{"formula": "c-silicon", "case": "S_Si–Cᵢ center, most stable geometry for each charge state", "xc": "r²SCAN", "relaxation volume for q = +1, EF at the VBM [Å^3]": 6.3, "relaxation volume ΔV_rel of the +1 charge state, Fermi energy at the conduction band edge [Å^3]": 3.4, "minimum dE_f/dε over defect orientations for biaxial tensile strain in the (001) plane, q = +1, EF at the VBM [meV/%]": -139, "max. slope of formation energy vs. (001) biaxial tensile strain across orientational variants of the defect, q = +1, EF = VBM [meV/%]": 134, "lowest slope of formation energy vs. tensile strain among defect orientations, uniaxial stress along [110], charge +1, Fermi level at the valence band maximum [meV/%]": -76, "maximum strain derivative of the defect formation energy over orientations, uniaxial tension along [110], charge state +1, Fermi level at the VBM [meV/%]": 86}
{"formula": "alpha-quartz silicon dioxide", "sg": "P3₂21", "case": "Cd_Si defect, charge +1, spin 3/2, about C1 symmetry, nucleus: O with 1 Si at 1.67 Å, with the most spin", "xc": "r2SCAN on HSE06 geometries", "remark": "a lower, rearranged state exists", "nuclear quadrupole coupling constant of ¹⁷O [MHz]": -13.2, "integrated spin magnetization in the atom's Voronoi volume [electrons]": 0.941}
{"formula": "Be interstitial in a-TiSi", "case": "largest interstitial voids as initial sites, relaxed, arithmetic mean over sites", "xc": "r²SCAN", "remark": "a learned potential made the glass", "magnetic moment of Be at the easiest hop's saddle [μ_B]": 0, "minimum Be–neighbour separation at the saddle point of the most facile hop [Å]": 2.13}
{"formula": "adsorbed HBr on clean RuO₂(110)", "case": "coverage 0.85 per nm², reacted: split into Br (on Ru) and H (on O), 1 Br-H bond opened", "xc": "vdW-DF2", "remark": "the same calculation in r2SCAN+rVV10 missed its lab check", "energy change on reactive adsorption of the gas-phase molecule (negative if exothermic) [eV]": -1.97}
{"formula": "gaseous Ir(O2CH)3", "case": "name: tris(formato)iridium", "xc": "binary-encounter-Bethe (BEB) theory on G0W0 levels//ωB97X-D3(BJ)", "remark": "not checked against measurements", "total electron-impact ionization cross section Q_ion(10 eV) [Å²]": 0.195, "total electron-impact ionization cross section Q_ion(12 eV) [Å²]": 0.815, "total electron-impact ionization cross section Q_ion(15 eV) [Å²]": 2.71, "total electron-impact ionization cross section Q_ion(20 eV) [Å²]": 6.65, "total electron-impact ionization cross section Q_ion(30 eV) [Å²]": 13.2, "total electron-impact ionization cross section Q_ion(50 eV) [Å²]": 19.3}
{"formula": "amorphous InGaZnO₄ with a surface OH density of 6.9 nm⁻²", "case": "C atom (bonded to 3 H and N; one of 2 alike) of intact adsorbed (3-dimethylaminopropyl)dimethylindium, at a coverage of 0.86/nm²", "xc": "r2SCAN+rVV10", "remark": "one small patch, and a learned potential made the glass; the surface is metastable, as it has a lower form; partly dissociated, with a bond stretched by over 18%; a bond of the surface opens", "carbon–hydrogen bond length [Å]": 1.09, "carbon–nitrogen bond length [Å]": 1.48, "z − z(top heavy atom of the adsorbate-free surface) [Å]": 0.7}
{"formula": "V transport along the (101̄2)/[12̄10] symmetric tilt grain boundary in hexagonal close-packed Ru", "xc": "GGA-PBEsol", "remark": "the same calculation in r2SCAN missed its lab check", "[12̄10] diffusion activation energy, migration plus any defect formation [eV]": 4.08, "[101̄1̄] diffusion activation energy, migration plus any defect formation [eV]": 4.38}
{"formula": "inward hopping of B atoms at the TiSi(210) surface with Si/Ti termination", "case": "axes b < c < a, 1.0 B atoms/nm², from its most stable site up to 2.15 Å deep to that 2.15 to 4.3 Å deep", "xc": "BEEF-vdW on rescaled rev-vdW-DF2 geometries", "remark": "not checked against measurements; run without spin, though it may be magnetic; a host atom moved far off its site", "overall classical barrier height (ZPE excluded) [eV]": 2.87}
{"formula": "alpha-gallium(III) nitride", "case": "Os_Ga defect, charge +3, spin 1, about C3v symmetry, nucleus: Os with 4 N at 1.86 to 1.88 Å, part of the defect and with the most spin", "xc": "HSE06", "integrated spin magnetization in the atom's Voronoi volume [electrons]": 1.108, "spin-up minus spin-down s occupation in the atom's PAW sphere [electrons]": 0.070, "PAW-sphere p spin population of the atom [electrons]": 0.003, "d contribution to the site's PAW-sphere spin magnetisation [electrons]": 1.120, "f-orbital spin population in the atom's PAW sphere [electrons]": -0.011}
{"formula": "a-Ga-Zn-O (cation ratio Ga:Zn = 1:2)", "case": "O atom (bonded to 2 Ga and 1 Zn at 1.85 to 1.99 Å), quenched sample no. 7, free of defects", "xc": "r²SCAN", "remark": "such values missed their lab check; a learned potential made the glass", "C_Q(¹⁷O) [MHz]": 5.70, "EFG asymmetry parameter η": 0.50}
{"formula": "Ga_As defect near the Al₂O₃/In₀.₅Ga₀.₅As(001) interface with cation termination", "case": "interface 2: lower cation-terminated In₀.₅Ga₀.₅As(001) against Al₂O₃, depth in In₀.₅Ga₀.₅As: 7.9 Å, nearest neighbors of site: 2 Ga + 2 In", "xc": "HSE06", "remark": "one site in one model", "integrated spin density in charge state +1 [μ_B]": 1, "d_min of the Ga atom (bond to Ga, q = +1) [Å]": 2.429, "IAO-based partial atomic charge on Ga at total charge +1 [e]": -0.07, "maximum Hirshfeld spin moment on a single atom (Ga), charge state +1 [μ_B]": 0.23}
{"formula": "restructured bare (001) surface of monoclinic HfO₂ following uptake of 11.4 HBr per nm²", "case": "1.05 nm^2 surface supercell", "xc": "r2SCAN+rVV10", "remark": "a rebuilt layer, which a real surface needn't reach; from a provisional projection", "mean ICOHP of the intact Hf–O back bonds before modification, for surface Hf bonded to 1 Br of the added atoms [eV]": -5.18, "mean ICOHP of remaining hafnium–oxygen back bonds after the modification at surface Hf attached to 1 added Br [eV]": -4.77}